{"compound": "Co2Rh3Pt4", "space_group": "C2/m", "method": "DFT (r2SCAN)", "bulk modulus K [GPa]": 236}
{"compound": "AgGaMg4", "space_group": "No. 12", "method": "DFT (r2SCAN)", "resistivity × MFP, worst axis [×10⁻¹⁶ Ω m²]": 11.6}
{"compound": "Al4Ti3Zn2", "space_group": "No. 12", "method": "DFT (r2SCAN)", "elastic stiffness C46 [GPa]": 7.9}
{"compound": "LaPdSi2", "space_group": "No. 63", "method": "DFT (r2SCAN)", "absorptive part of the interband relative permittivity at 0.5 eV": 46, "absorptive part of the interband relative permittivity at 0.75 eV": 29, "absorptive part of the interband relative permittivity at 1 eV": 23, "absorptive part of the interband relative permittivity at 1.25 eV": 20, "absorptive part of the interband relative permittivity at 1.5 eV": 19, "absorptive part of the interband relative permittivity at 2 eV": 15}
{"compound": "InO8TlW2", "space_group": "No. 15", "method": "DFT (r2SCAN)", "average atomic basin volume of thallium from Bader analysis [Å3]": 24.1, "average atomic basin volume of indium from Bader analysis [Å3]": 11.8, "average atomic basin volume of tungsten from Bader analysis [Å3]": 9.0, "average atomic basin volume of oxygen from Bader analysis [Å3]": 12.7}
{"compound": "Hf2N6NbSc3", "space_group": "No. 12", "method": "DFT (r2SCAN)", "n(Sc 3d) per atom summed over filled states": 1.5, "occupied Sc 3d band center relative to the Fermi level [eV]": -4.14, "n(Hf 5d) per atom summed over filled states": 2.2, "occupied Hf 5d band center relative to the Fermi level [eV]": -4.83, "n(Nb 4d) per atom summed over filled states": 3.5, "occupied Nb 4d band center relative to the Fermi level [eV]": -3.70}
{"compound": "Cu2Li2Se4Th", "space_group": "No. 12", "method": "hybrid DFT (HSE06)", "calculated minimum direct band gap [eV]": 1.54, "calculated E_gap with SO coupling [eV]": 1.53, "calculated spin-orbit-corrected direct band-gap energy [eV]": 1.53}
{"compound": "GeBi2Po4", "space_group": "R-3m", "method": "r2SCAN+rVV10", "average atomic basin volume of germanium from Bader analysis [Å3]": 22.4, "average atomic basin volume of bismuth from Bader analysis [Å3]": 29.8, "average atomic basin volume of polonium from Bader analysis [Å3]": 39.2}
{"compound": "Sn3S4", "space_group": "R-3m", "method": "r2SCAN+rVV10", "unscreened intraband plasma energy [eV]": 2.32, "smallest eigenvalue of the unscreened plasma frequency tensor [eV]": 1.52, "lowest plasmon energy [eV]": 1.46, "width Δ(ħω) of the transparency band above the plasmon [eV]": 0.00, "solar energy absorption of an opaque layer [%]": 57, "visible transmittance T_vis at a film thickness of 10 nm [%]": 56}
{"compound": "Y6Bi2SbTe3", "space_group": "C2/m", "method": "r2SCAN+rVV10", "density of states at the Fermi level with spin-orbit coupling [per eV per atom]": 0.40}
{"compound": "Gd7O26Ti8", "space_group": "No. 1", "method": "r2SCAN+U shifted to the HSE06 gap", "refractive index for 589 nm light polarised at an angle of 22° to the a-axis": 2.28, "refractive index at 589 nm at 28° to the c axis": 2.29, "principal refractive index at 589 nm (19° from b)": 2.38}
{"compound": "GaSiTa3", "space_group": "No. 65", "method": "DFT (r2SCAN)", "atomic volume [Å3/atom]": 16}
{"compound": "Al3Zn2Zr3", "space_group": "No. 63", "method": "DFT (r2SCAN)", "atomic volume [Å3/atom]": 18}
{"compound": "LaBi2Cu2O4Te2", "space_group": "I4/mmm", "method": "r2SCAN+rVV10", "average atomic basin volume of lanthanum from Bader analysis [Å3]": 17.5, "average atomic basin volume of bismuth from Bader analysis [Å3]": 21.0, "average atomic basin volume of copper from Bader analysis [Å3]": 14.1, "average atomic basin volume of oxygen from Bader analysis [Å3]": 13.8, "average atomic basin volume of tellurium from Bader analysis [Å3]": 32.8}
{"compound": "BrClIPu", "space_group": "No. 44", "method": "r2SCAN+rVV10", "avg. Bader charge (Pu) [e]": 1.92, "avg. Bader charge (I) [e]": -0.56, "avg. Bader charge (Br) [e]": -0.64, "avg. Bader charge (Cl) [e]": -0.71}
{"compound": "FrPb2F5", "space_group": "I4/mmm", "method": "r2SCAN+rVV10", "in-plane electron effective mass m*ab [m_0]": 0.33, "electron mass parallel to the c-axis [m_0]": 0.89}
{"compound": "AuCu2F6", "space_group": "No. 15", "method": "DFT (r2SCAN)", "effective hole mass along a direction tilted 17° from the c axis [m_0]": 21}
{"compound": "Cu9NdSn4", "space_group": "No. 140", "system": "119Sn Mössbauer spectrum", "method": "DFT (r2SCAN)", "Sn isomer shift relative to CaSnO3 or SnO2 [mm/s]": 1.56, "QS(Sn) [mm/s]": -0.97, "Vzz at the Sn nucleus [×10²¹ V/m²]": 11.2, "EFG asymmetry parameter η at the Sn site": 0.47}
{"compound": "Ag2Cr2S6Ti", "space_group": "No. 162", "method": "r2SCAN with spin–orbit coupling", "MAE per unit volume [MJ/m³]": -0.059, "magnetic anisotropy ΔE [meV per magnetic atom]": -0.037}
{"compound": "Ir8La3Sr", "space_group": "No. 160", "method": "DFT (r2SCAN)", "shear modulus G [GPa]": 57.2, "modulus of elasticity in tension [GPa]": 155, "Poisson ratio": 0.36, "density ρ [g/cc]": 14.8, "B [GPa]": 180, "universal anisotropy": 0.14}
{"compound": "CsTbZnTeSe2", "space_group": "Cmcm", "method": "r2SCAN+rVV10", "average electron effective mass [m_0]": 0.58}
{"compound": "Cu2InTm2", "space_group": "No. 127", "method": "DFT (r2SCAN)", "electronic density of states at the Fermi level N(EF) [per eV per atom]": 0.74}
{"compound": "AgCs3Si4", "space_group": "No. 59", "method": "DFT (r2SCAN)", "n(Cs 5p) per atom summed over filled states": 6.0, "mean energy of the filled cesium 5p states measured from the valence band edge [eV]": -9.35, "n(Ag 4d) per atom summed over filled states": 9.8, "mean energy of the filled silver 4d states measured from the valence band edge [eV]": -4.25, "n(Si 3p) per atom summed over filled states": 3.1, "mean energy of the filled silicon 3p states measured from the valence band edge [eV]": -1.80}
{"compound": "Cu2InZr2", "space_group": "No. 136", "method": "DFT (r2SCAN)", "n(Zr 4d) per atom summed over filled states": 3.2, "occupied Zr 4d band center relative to the Fermi level [eV]": -2.02, "n(Cu 3d) per atom summed over filled states": 9.6, "occupied Cu 3d band center relative to the Fermi level [eV]": -3.58, "n(In 5s) per atom summed over filled states": 1.1, "occupied In 5s band center relative to the Fermi level [eV]": -6.18}
{"compound": "ordered MgIn1.5Ga0.5", "space_group": "No. 25", "method": "DFT (r2SCAN)", "NN In–Ga separation [Å]": 2.84, "NN Mg–Ga separation [Å]": 2.92, "dNN(In–In) [Å]": 3.02, "dNN(Mg–Mg) [Å]": 3.11}
{"compound": "CdCl6FeTl2", "space_group": "No. 99", "method": "r2SCAN+U+rVV10", "electron DOS mass mde [m_0]": 0.35, "effective density of states for electrons at T = 300 K [cm^-3]": 5.3e+18, "energy of the next same-spin conduction band above the lowest conduction band [eV]": 0.66, "effective hole mass [m_0]": 15, "hole density-of-states effective mass [m_0]": 7.3, "Nv at 300 K [cm^-3]": 4.9e+20}
{"compound": "I2S2SmY", "space_group": "No. 25", "method": "r2SCAN+rVV10", "formation energy per atom [eV atom⁻¹]": -2.1}
{"compound": "Mg2Pt4Si3", "space_group": "Cmce", "method": "DFT (r2SCAN)", "PDOS(EF) of platinum 5d orbitals per eV per atom of Pt": 0.19, "PDOS(EF) of silicon 3p orbitals per eV per atom of Si": 0.36}
{"compound": "Ga7Pd3", "space_group": "No. 229", "method": "DFT (r2SCAN)", "n(Pd 4d) per atom summed over filled states": 9.2, "occupied Pd 4d band center relative to the Fermi level [eV]": -4.00, "n(Ga 4s) per atom summed over filled states": 1.2, "occupied Ga 4s band center relative to the Fermi level [eV]": -5.96, "n(Ga 4p) per atom summed over filled states": 1.9, "occupied Ga 4p band center relative to the Fermi level [eV]": -3.64}
{"compound": "Ce2O6Pa", "space_group": "No. 71", "method": "DFT (r2SCAN)", "hyperbolic bandwidth [eV]": 0.14, "interband ε2 averaged over 800–2500 nm": 0.67}
{"compound": "IrLaSb", "space_group": "No. 109", "system": "121Sb Mössbauer spectrum", "method": "r2SCAN+rVV10", "δIS (Sb, rel. to InSb) [mm/s]": 2.16, "Sb quadrupole coupling constant [mm/s]": -0.97, "Vzz at the Sb nucleus [×10²¹ V/m²]": 2.20, "EFG asymmetry parameter η at the Sb site": 0.61}
{"compound": "AtBrEu", "space_group": "No. 62", "method": "r2SCAN+rVV10", "avg. Bader charge (Eu) [e]": 1.50, "avg. Bader charge (At) [e]": -0.70, "avg. Bader charge (Br) [e]": -0.80}